DFT results

r2SCAN+U+rVV10 run on orthorhombic Ti2IBrCl2 [Pmn21] finished: mean electron mass = 7.30 m_e
DFT (r2SCAN) run on orthorhombic tantalum aluminum silicide (TaAlSi) [Fdd2] finished: field gradient Vzz (Ta) = 3.71 ×10²¹ V/m², field gradient's asymmetry (Ta) = 0.87, quadrupole coupling size (Ta) = 284 MHz, highest NQR line (Ta) = 56.0 MHz, field gradient Vzz (Al) = -2.51 ×10²¹ V/m², field gradient's asymmetry (Al) = 0.06
DFT (r2SCAN) run on orthorhombic calcium uranium phosphide (CaU3P4) [Cmmm] finished: field gradient Vzz (Ca) = 0.48 ×10²¹ V/m², field gradient's asymmetry (Ca) = 0.05, quadrupole coupling size (Ca) = 0.469 MHz, highest NQR line (Ca) = 0.101 MHz
DFT (r2SCAN) run on Na6HfO5 [I4mm] finished: field gradient Vzz (Hf) = 26.8 ×10²¹ V/m², field gradient's asymmetry (Hf) = 0.00, quadrupole coupling size (Hf) = 2180 MHz, highest NQR line (Hf) = 467 MHz
DFT (r2SCAN) run on FeCo3 [I4/mmm] finished: width of hyperbolic range = 0.00 eV, mean interband ε2 from 800 to 2500 nm = 28
DFT (r2SCAN) run on Sr2Ga2Ge3 [Cmcm] finished: mean Bader basin volume (Sr) = 19.8 Å³, mean Bader basin volume (Ga) = 21.2 Å³, mean Bader basin volume (Ge) = 28.2 Å³
DFT (r2SCAN) run on rhombohedral calcium zirconium arsenide (CaZrAs2) [R3m] finished: mean Bader charge (Ca) = 1.41 e, mean Bader charge (Zr) = 1.82 e, mean Bader charge (As) = -1.62 e
r2SCAN+U run on Ba2UZrO6 [C2/m] finished: calculated least direct gap = 1.62 eV, calculated band gap with spin-orbit coupling = 1.43 eV
DFT (r2SCAN) run on tetragonal Rh-Pd-Al compound RhPdAl2 [P4/mmm] finished: states at the Fermi level per eV per atom of its element (Rh 4d) = 0.29, states at the Fermi level per eV per atom of its element (Pd 4d) = 0.20, states at the Fermi level per eV per atom of its element (Al 3p) = 0.21
r2SCAN+U run on monoclinic copper ruthenium oxide (CuRu2O6) [C2] finished: mean Bader basin volume (Cu) = 8.0 Å³, mean Bader basin volume (Ru) = 9.9 Å³, mean Bader basin volume (O) = 10.5 Å³
DFT (r2SCAN) run on La3Au3Zn8 [Immm] finished: electrons per atom (filled shells, Zn 3d) = 10, band centre from the Fermi level (filled shells, Zn 3d) = -7.53 eV
DFT (r2SCAN) run on Sr2Pd3AgSn4 [P-4m2] finished: interband ε2 (0.5 eV) = 72, interband ε2 (0.75 eV) = 35, interband ε2 (1 eV) = 27, interband ε2 (1.25 eV) = 23, interband ε2 (1.5 eV) = 18, interband ε2 (2 eV) = 8.3
DFT (r2SCAN) run on Zn2(BO3)Br [R-3c] finished: energy above hull = 23 meV/atom, cohesive energy = 4.57 eV/atom, density = 3.38 g/cm³
DFT (r2SCAN) run on monoclinic Ca-Mg-Sn compound CaMg3Sn2 [C2/m] finished: field gradient Vzz (Ca) = 2.17 ×10²¹ V/m², field gradient's asymmetry (Ca) = 0.13, quadrupole coupling size (Ca) = 2.14 MHz, highest NQR line (Ca) = 0.459 MHz
r2SCAN+rVV10 run on trigonal cadmium zirconium iodide (CdZrI6) [P-31m] finished: energy of formation = -0.90 eV/atom
DFT (r2SCAN) run on monoclinic lanthanum silver silicide (La2AgSi) [P21/m] finished: electrons per atom (filled shells, La 5d) = 2.1, band centre from the Fermi level (filled shells, La 5d) = -1.73 eV, electrons per atom (filled shells, La 4f) = 0.1, band centre from the Fermi level (filled shells, La 4f) = -1.42 eV, electrons per atom (filled shells, Ag 4d) = 9.7, band centre from the Fermi level (filled shells, Ag 4d) = -5.30 eV